Crystal, System, Functional, Remark, Net spin on the atom (in its Voronoi cell) [electrons]
baddeleyite-type hafnia, "C incorporated on the O sublattice next to Ti incorporated on the Hf sublattice, charge -1, spin 1/2, on the O site with 4 Hf at a mean 2.20 Å, about C1 symmetry, nucleus: C with 1 Ti at 1.98 Å and 3 Hf at 2.25 to 2.34 Å, part of the defect and with the most spin", r2SCAN on HSE06 geometries, this charge is never the stable one, 0.692